PBEsol on r2SCAN geometries run on Si0.5Ge0.5(100)-(2×1), with one Cl on each dimer atom, recoil ejection of GeCl from the surface, kick along the outward normal to the group GeCl as a whole, which has 3 Ge-Si bonds to the surface and whose Ge lies 2.09 Å below the highest atom, 1.22 nm² cell at 0 K (remark: not checked against measurements) finished: energy required to fully detach neutral GeCl without re-optimisation of either fragment = 5.38 eV
RPBE//r2SCAN+rVV10 run on amorphous HfOF2 model, reaction Hf* + F* + C2H6(g) → Hf(C2H5)* + HF(g) at a top Hf atom (originally bonded to 6 F), 1.39 nm² slab cell (remark: not checked against measurements; a state may be metastable; one site of one small amorphous model) finished: energy change on ligand uptake = 2.54 eV
RPBE run on Sn at the Rh(111)/TaN(0001) coincidence interface with Ta-terminated WC-type TaN, areal solute density 1/1.00 nm⁻², commensurate 16:13 surface cells, θ = 13.9°, ε(TaN) = 1.5%, 1.5% (remark: not checked against measurements; an idealized interface, with no sites tried inside the TaN) finished: E_seg at the most favorable segregation site, relative to a substitutional site in bulk Rh (negative if bound) = -0.28 eV
r2SCAN ΔSCF run on a-In-Zn-O (cation ratio In:Zn = 1:1), O atom (of a hydroxyl; neighbours In at 2.20 Å (which has 6 O), In at 2.22 Å (6 O), In at 2.37 Å (6 O); H at 1.020 Å; 1.02 Å from the defect) at interstitial H (charge -1; as a hydroxyl; nearest metals In at 2.5 Å, In at 2.5 Å, In at 2.7 Å, Zn at 2.8 Å and In at 2.9 Å) (remark: a learned potential made the glass; it may ionize in a larger cell; metals trap two of the electrons, and in HSE06 such forms are almost never as stable as charge +1; without the cell's charged background, about 0.2 eV higher per unit of positive charge) finished: ΔE_B(O 1s) with respect to the pristine-film O average = 0.89 eV
r2SCAN with half a core hole run on a-Ga-Zn-O (cation ratio Ga:Zn = 1:2), O atom (neighbours Ga at 1.89 Å (which has 3 O), Ga at 1.89 Å (5 O), Zn at 1.96 Å (4 O); 3.18 Å from the defect) at an O vacancy (charge 0; the missing O was bonded to 2 Ga and 1 Zn; nearest metals Zn at 1.5 Å, Ga at 1.9 Å, Ga at 2.4 Å, Ga at 2.9 Å and Zn at 3.2 Å) (remark: such values missed their lab check; a learned potential made the glass; includes a lasting rearrangement of the glass) finished: O K-edge onset energy relative to that of the same atom in the defect-free cell = -0.80 eV, shift in the center of gravity of the O K-edge absorption relative to the same atom without the defect = 0.00 eV
r2SCAN+rVV10//rev-vdW-DF2 run on cyclo[CH2CH2CH2CH2CH2CH2CH2CH](ads) on Pt(111) (remark: the same calculation in rev-vdW-DF2 missed its lab check) finished: ΔE_form (ref. CH4(g) and H2(g)) = 5.51 eV
r2SCAN run on molybdenum (Mo) (Im-3m), N_i–P_Mo defect pair, 108-site supercell, pair distance 1.73 Å, no shared host neighbors, N coordinated to 5 Mo (remark: not checked against measurements; the interaction reaches far, so further shells and periodic images may matter) finished: E_b (positive if bound) = 0.705 eV
DD-RSH-CAM run on Al8SbAs7 (F-43m), interstitial Pd, an ordered alloy (remark: a lower state may be missing; less sure for a partly filled d or f shell; this method missed its lab check) finished: transition level ε(+1/0) measured from the VBM = 0.21 eV, transition level ε(+1/0) measured down from the CBM = 1.57 eV